Computed values

Task: estimate the r2SCAN meta-GGA result for a neutral oxygen vacancy defect (site 3 of 3) in La2YLuO6 (P2_1/c) (40 atoms per supercell, pure elements as reference).
Answer: formation energy E_f 6.95 eV

Task: estimate the r2SCAN meta-GGA result for a neutral germanium vacancy defect (next to 2 S and 4 Te) in Sn3Ge3STe5 (P1) (24 atoms per supercell, pure elements as reference) (remark: doubtful: it includes the strain energy of another functional's geometry).
Answer: formation energy E_f -0.24 eV

Q: What does HSE06 hybrid DFT give for neutral palladium on the indium site (next to 1 Al, 5 In and 8 Pd) in Pd4In3Al (P4/mmm) (32 atoms per supercell, pure elements as reference) (remark: doubtful: it includes the strain energy of another functional's geometry)?
A: The formation energy E_f is 0.24 eV.

Task: estimate the TPSS result for a neutral Ge-on-Te antisite (site 2 of 3) in SnGeSeTe (P3m1) (48-atom cell, from the pure elements) (remark: doubtful: it includes the strain energy of another functional's geometry).
Answer: formation energy E_f 1.39 eV

Q: What does r2SCAN+rVV10 give for a neutral barium vacancy defect in BaNbNiAs2 (I-4m2) (25 atoms per supercell, pure elements as reference)?
A: The formation energy E_f is 2.53 eV.

Q: What does vdW-DF-C09 give for a neutral Mg-on-Al antisite in CaMgAl (C2/m) (36-atom cell, from the pure elements)?
A: The formation energy E_f is 0.34 eV.

Q: What does MACE-MPA-0+D3(BJ) (machine-learned potential) give for neutral magnesium on the lead site (next to 3 S and 3 Se) in Mg2Pb3S4Se (C2/m) (30 atoms per supercell, pure elements as reference)?
A: The formation energy E_f is -1.45 eV.

Task: estimate the HSE06 hybrid DFT result for a neutral Mg-on-As antisite (6-fold site) in MgRu6As4 (P-6m2) (33-atom cell, from the pure elements) (remark: doubtful: it includes the strain energy of another functional's geometry).
Answer: formation energy E_f 3.13 eV

Task: estimate the MACE-MPA-0 (machine-learned potential) result for a neutral Nb vacancy (next to 12 Co, 1 Mo and 3 Nb) in Nb3MoCo8 (P3m1) (36-atom cell, from the pure elements).
Answer: formation energy E_f 2.96 eV

Q: What does r2SCAN meta-GGA give for a neutral fluorine vacancy defect in NaSrCuF6 (P312) (27 atoms per supercell, pure elements as reference)?
A: The formation energy E_f is 2.54 eV.

Q: What does DFT-LDA give for a neutral aluminum vacancy defect (site 1 of 2) in Al2TaNbO8 (Cm) (36 atoms per supercell, pure elements as reference) (remark: doubtful: it includes the strain energy of another functional's geometry)?
A: The formation energy E_f is 14.10 eV.

Task: estimate the r2SCAN meta-GGA result for neutral copper on the scandium site (10-fold site) in Sc2CuGa2 (C2/m) (30 atoms per supercell, pure elements as reference).
Answer: formation energy E_f 1.97 eV

Q: What does r2SCAN meta-GGA give for a neutral Cd interstitial in Cd3HgSe3Te (P3m1) (32-atom cell, from the pure elements)?
A: The formation energy E_f is 0.61 eV.

Task: estimate the HSE06 hybrid DFT result for a neutral scandium vacancy defect in Sc3PtZn3Si2 (P31m) (27 atoms per supercell, pure elements as reference) (remark: doubtful: it includes the strain energy of another functional's geometry).
Answer: formation energy E_f 4.01 eV

Q: What does DFT-LDA give for a neutral lead vacancy defect (next to 4 S and 2 Se) in Pb4S3Se (P-1) (32 atoms per supercell, pure elements as reference) (remark: doubtful: it includes the strain energy of another functional's geometry)?
A: The formation energy E_f is 2.32 eV.

Q: What does GGA-PBEsol give for a neutral aluminum vacancy defect in Mg3PdGa2Al3 (P31m) (27 atoms per supercell, pure elements as reference)?
A: The formation energy E_f is 1.58 eV.